formula  case  theory  remark  result
oxygen interstitial (O_i) in a-In-Ga-Zn-O with In:Ga:Zn = 2:3:1  site where the 0 charge state forms a peroxide anion, each O coordinated to two In, at 2.11 and 2.17 Å for one O and 2.12 and 2.12 Å for the other  DD-PBE0  a learned potential made the glass; not checked against measurements, and a related check on crystals missed; a single hole may be bound too weakly; one site in one model; a lower form of another sort isn't counted  E_c − ε(−1/0) 1.42 eV; E_c − ε(−2/−1) 2.07 eV; ε(−1/0) − E_v 2.09 eV; ε(−2/−1) − E_v 1.44 eV
otherwise unpassivated Si(001)-(2×1)  reaction Cl* + H* → HCl(g) (recombinative desorption) at the two atoms of one dimer (Si-Cl and Sn-H), slab model with a 2.36 nm² lateral cell  HSE06-D3(BJ)//r2SCAN+rVV10  not checked against measurements  reaction energy to the separated products 2.04 eV; reaction energy, final state = products on the surface before desorption 1.67 eV; energy needed to release the adsorbed product into the gas phase 0.37 eV